formula	symmetry	theory	result
Sc3InN4	P63/mmc	DFT (r2SCAN)	mass per unit volume 5.42 g/cm³; energy above the lowest-energy combination of other phases 134 meV per atom; cohesive energy 5.73 eV per atom
Y4ZrSi	#12	DFT (r2SCAN)	mass per unit volume 4.63 g/cm³; energy above the lowest-energy combination of other phases 70 meV per atom; cohesive energy 4.78 eV per atom; electronic DOS g(EF) 0.82 per eV per atom
CuInAlTe4	#1	r2SCAN+rVV10	mass per unit volume 5.51 g/cm³; energy above the lowest-energy combination of other phases 48 meV per atom; cohesive energy 3.27 eV per atom
Fe24AsS23	#99	DFT (r2SCAN)	mass per unit volume 3.80 g/cm³; energy above the lowest-energy combination of other phases 13 meV per atom; cohesive energy 4.33 eV per atom; electronic DOS g(EF) 0.24 per eV per atom
Zn2ZrS4	#156	r2SCAN+rVV10	mass per unit volume 3.99 g/cm³; cohesive energy 4.34 eV per atom; electronic DOS g(EF) 0.203 per eV per atom
MnGeO3(TeO3)	#143	r2SCAN+U+rVV10	mass per unit volume 5.91 g/cm³; energy above the lowest-energy combination of other phases 102 meV per atom
NiGaTe2	#164	r2SCAN+rVV10	mass per unit volume 6.11 g/cm³; energy above the lowest-energy combination of other phases 70 meV per atom; cohesive energy 3.50 eV per atom; electronic DOS g(EF) 0.34 per eV per atom
B5C36N5	#1	DFT (r2SCAN)	mass per unit volume 2.17 g/cm³; energy above the lowest-energy combination of other phases 49 meV per atom; cohesive energy 7.40 eV per atom
La2SbO5	#2	r2SCAN+rVV10	mass per unit volume 6.39 g/cm³; energy above the lowest-energy combination of other phases 77 meV per atom
GeSbTe	#164	vdW-DF3-opt2	mass per unit volume 6.15 g/cm³; energy above the lowest-energy combination of other phases 24 meV per atom; electronic DOS g(EF) 0.08 per eV per atom
MnCoRhAs	#216	DFT (r2SCAN)	mass per unit volume 9.14 g/cm³; energy above the lowest-energy combination of other phases 102 meV per atom; cohesive energy 4.35 eV per atom; electronic DOS g(EF) 0.25 per eV per atom
CaMgPb	#62	DFT (r2SCAN)	mass per unit volume 5.44 g/cm³; energy above the lowest-energy combination of other phases -88 meV per atom; cohesive energy 2.78 eV per atom; electronic DOS g(EF) 0.04 per eV per atom
InSn2Te	#164	DFT (r2SCAN)	mass per unit volume 5.42 g/cm³; energy above the lowest-energy combination of other phases 17 meV per atom; cohesive energy 3.02 eV per atom; electronic DOS g(EF) 0.00 per eV per atom
PtAu2ZrO5	#2	DFT (r2SCAN)	mass per unit volume 11.08 g/cm³; energy above the lowest-energy combination of other phases 95 meV per atom; cohesive energy 4.99 eV per atom; electronic DOS g(EF) 0.15 per eV per atom
Fe3B2	#127	DFT (r2SCAN)	mass per unit volume 7.11 g/cm³; energy above the lowest-energy combination of other phases -2 meV per atom; cohesive energy 5.53 eV per atom; electronic DOS g(EF) 0.43 per eV per atom
SrLa3Mn3AlSi4B12	P1	DFT (r2SCAN)	mass per unit volume 4.74 g/cm³; energy above the lowest-energy combination of other phases 32 meV per atom; cohesive energy 5.55 eV per atom; electronic DOS g(EF) 0.28 per eV per atom